{"compound": "gas-phase formation of MoO(CH3)Cl2 and Al(CH3)2Cl from MoOCl3 and Al(CH3)3 via ligand exchange", "method": "r2SCAN-D4//ωB97X-D3(BJ)", "remark": "not checked against measurements", "molar reaction enthalpy ΔrH at T = 298 K [kJ mol⁻¹]": -73.7}
{"compound": "gas-phase reaction GeH3(SMe) → GeH2 + MeSH", "method": "ωB97M(2)//PBE0-D3(BJ)", "remark": "not checked against measurements", "ΔH(298 K) of reaction [kJ mol⁻¹]": 191.7}
{"compound": "gas-phase reaction Al(Me-amd)(C2H5)2 → AlH(Me-amd)(C2H5) + C2H4", "system": "Me-amd: N,N'-dimethylacetamidinate", "method": "optB88-vdW//PBE0-D3(BJ)", "remark": "the same calculation in ωB97M-V missed its lab check", "enthalpy change for the reaction at 298 K [kJ mol⁻¹]": 111.4}
{"compound": "gas-phase reaction SiCl(CH3)3 + B(OH)(OSiH3)2 → Si(CH3)3(OB(OSiH3)2) + HCl", "system": "second reactant: a molecular model of boron's hydroxyl; surface modeled: silica", "method": "PBE0-D3(BJ)//ωB97X-D3(BJ)", "remark": "not checked against measurements", "molar reaction enthalpy ΔrH at T = 298 K [kJ mol⁻¹]": 1.4}
{"compound": "gas-phase formation of SiHF3 and SiH3SiH2F from SiF4 and Si2H6 via ligand exchange", "method": "ωB97M-V//ωB97X-D3(BJ)", "remark": "not checked against measurements", "molar reaction enthalpy ΔrH at T = 298 K [kJ mol⁻¹]": 26.0, "Gibbs free energy change for the reaction at 100 °C and 1 bar [kJ mol⁻¹]": 14.6, "Gibbs free energy change for the reaction at 200 °C and 1 bar [kJ mol⁻¹]": 11.8, "Gibbs free energy change for the reaction at 300 °C and 1 bar [kJ mol⁻¹]": 9.2, "Gibbs free energy change for the reaction at 400 °C and 1 bar [kJ mol⁻¹]": 6.5}
{"compound": "gas-phase reaction InCl2(NHtBu) → InCl2(NH2) + Me2C=CH2", "method": "PBE0-D3(BJ)", "remark": "not checked against measurements", "ΔH(298 K) of reaction [kJ mol⁻¹]": 71.9, "ΔS(298 K, 1 bar) for the reaction [J/(mol K)]": 183}
{"compound": "gas-phase reaction WOBr2 → WBr2 + O", "method": "r2SCAN+rVV10//PBE0-D3(BJ)", "remark": "not checked against measurements; a ground state's spin is unsure", "enthalpy change for the reaction at 298 K [kJ mol⁻¹]": 749.5}
{"compound": "gas-phase reaction Ta((CH3)3CN)(N(CH3)2)3 → Ta((CH3)3CN)(CH3NCH2)(N(CH3)2) + HN(CH3)2", "method": "rev-vdW-DF2//PBE0-D3(BJ)", "remark": "not checked against measurements", "enthalpy change for the reaction at 298 K [kJ mol⁻¹]": 252.7}
{"compound": "gas-phase formation of RhH(CH2CHCH2)2 and Si(CH2CHCH2)(CH3)3 from Rh(CH2CHCH2)3 and SiH(CH3)3 via ligand exchange", "method": "PW6B95-D3(BJ)//ωB97X-D3(BJ)", "remark": "not checked against measurements", "molar reaction enthalpy ΔrH at T = 298 K [kJ mol⁻¹]": 19.4}
{"compound": "gas-phase reaction As(OtBu)3 + NH3 → As(NH2)(OtBu)2 + tBuOH", "method": "CCSD(T)//PBE0-D3(BJ)", "remark": "not checked against measurements", "ΔH(298 K) of reaction [kJ mol⁻¹]": 28.1}
{"compound": "gas-phase formation of MoO2(CH3)F and Al(CH3)2F from MoO2F2 and Al(CH3)3 via ligand exchange", "method": "PW6B95-D3(BJ)//ωB97X-D3(BJ)", "remark": "not checked against measurements", "molar reaction enthalpy ΔrH at T = 298 K [kJ mol⁻¹]": -79.8}
{"compound": "gas-phase reaction HfCl4 + Si(OCH3)(OSiH3)3 → Hf(OSi(OSiH3)3)Cl3 + CH3Cl", "system": "second reactant: a molecular model of a methoxy group; surface modeled: silica", "method": "r2SCAN-D4//ωB97X-D3(BJ)", "remark": "not checked against measurements", "molar reaction enthalpy ΔrH at T = 298 K [kJ mol⁻¹]": -31.7}
{"compound": "MoOF4 + SiH4 → MoO(SiH3)F3 + HF (silylation, gas phase)", "method": "ωB97M-V//ωB97X-D3(BJ)", "remark": "not checked against measurements", "molar reaction enthalpy ΔrH at T = 298 K [kJ mol⁻¹]": 88.3, "Gibbs free energy change for the reaction at 100 °C and 1 bar [kJ mol⁻¹]": 80.6, "Gibbs free energy change for the reaction at 200 °C and 1 bar [kJ mol⁻¹]": 78.4, "Gibbs free energy change for the reaction at 300 °C and 1 bar [kJ mol⁻¹]": 75.9, "Gibbs free energy change for the reaction at 400 °C and 1 bar [kJ mol⁻¹]": 73.4}
{"compound": "gas-phase reaction MoO2Br2 + SiH(OSiH3)3 → MoH(O)2Br + SiBr(OSiH3)3", "system": "second reactant: a molecular model of a hydride; surface modeled: silica", "method": "PBE0-D3(BJ)//ωB97X-D3(BJ)", "remark": "not checked against measurements", "molar reaction enthalpy ΔrH at T = 298 K [kJ mol⁻¹]": 38.2}
{"compound": "gas-phase reaction WF6 + SiF(OH)(OSiH3)2 → W(OSiF(OSiH3)2)F5 + HF", "system": "second reactant: a molecular model of a silanol beside a fluoride; surface modeled: silica", "method": "ωB97M-V//ωB97X-D3(BJ)", "remark": "not checked against measurements", "molar reaction enthalpy ΔrH at T = 298 K [kJ mol⁻¹]": -5.6, "Gibbs free energy change for the reaction at 100 °C and 1 bar [kJ mol⁻¹]": 9.2, "Gibbs free energy change for the reaction at 200 °C and 1 bar [kJ mol⁻¹]": 13.5, "Gibbs free energy change for the reaction at 300 °C and 1 bar [kJ mol⁻¹]": 17.8, "Gibbs free energy change for the reaction at 400 °C and 1 bar [kJ mol⁻¹]": 22.0}
{"compound": "gas-phase reaction Ta(OEt)5 → TaH(OEt)4 + MeCHO", "method": "PBE0-D3(BJ)", "remark": "not checked against measurements", "ΔH(298 K) of reaction [kJ mol⁻¹]": 195.7, "ΔS(298 K, 1 bar) for the reaction [J/(mol K)]": 182}
{"compound": "gas-phase formation of TiHF3 and SiF(CH3)3 from TiF4 and SiH(CH3)3 via ligand exchange", "method": "r2SCAN-D4//ωB97X-D3(BJ)", "remark": "not checked against measurements", "molar reaction enthalpy ΔrH at T = 298 K [kJ mol⁻¹]": 54.4}
{"compound": "gas-phase reaction AlH(CH3)2 → Al(CH3)2 + H", "method": "PBE0-D3(BJ)", "remark": "not checked against measurements", "enthalpy change for the reaction at 298 K [kJ mol⁻¹]": 335.2, "reaction entropy change, ΔSr, at 298 K and 1 bar [J/(mol K)]": 108}
{"compound": "the gas-phase ligand exchange ScCl3 + SiH(CH3)3 → ScHCl2 + SiCl(CH3)3", "method": "CCSD(T)//ωB97X-D3(BJ)", "remark": "not checked against measurements", "molar reaction enthalpy ΔrH at T = 298 K [kJ mol⁻¹]": 111.7}
{"compound": "gas-phase reaction MgCp2 + NH3 → MgCp(NH2) + CpH", "method": "PBE0-D3(BJ)", "remark": "not checked against measurements", "ΔH(298 K) of reaction [kJ mol⁻¹]": 103.1, "ΔS(298 K, 1 bar) for the reaction [J/(mol K)]": 62}
{"compound": "gas-phase reaction Ni(Me-amd)2 → Ni(CH3NC(CH3)NCH2) + HMe-amd", "system": "HMe-amd: N,N'-dimethylacetamidine, Me-amd: N,N'-dimethylacetamidinate", "method": "optB88-vdW//PBE0-D3(BJ)", "remark": "not checked against measurements; a ground state's spin is unsure", "enthalpy change for the reaction at 298 K [kJ mol⁻¹]": 247.8}
{"compound": "gas-phase reaction SiH3OCH(CH3)2 → SiH3OCHCH3 + CH3", "method": "ωB97M-V//PBE0-D3(BJ)", "remark": "not checked against measurements", "enthalpy change for the reaction at 298 K [kJ mol⁻¹]": 363.2}
{"compound": "protonolysis reaction Al(CH3)3(g) + CH3OH(g) → Al(CH3O)(CH3)2(g) + CH4(g)", "method": "PW6B95-D3(BJ)//ωB97X-D3(BJ)", "molar reaction enthalpy ΔrH at T = 298 K [kJ mol⁻¹]": -147.9}
{"compound": "gas-phase reaction Hf(MeCp)2(CH3)2 + B(OH)(OSiH3)2 → Hf(OB(OSiH3)2)(MeCp)(CH3)2 + MeCpH", "system": "second reactant: a molecular model of boron's hydroxyl; surface modeled: silica; MeCpH: 1-methylcyclopentadiene", "method": "PW6B95-D3(BJ)//ωB97X-D3(BJ)", "remark": "not checked against measurements", "molar reaction enthalpy ΔrH at T = 298 K [kJ mol⁻¹]": 7.4}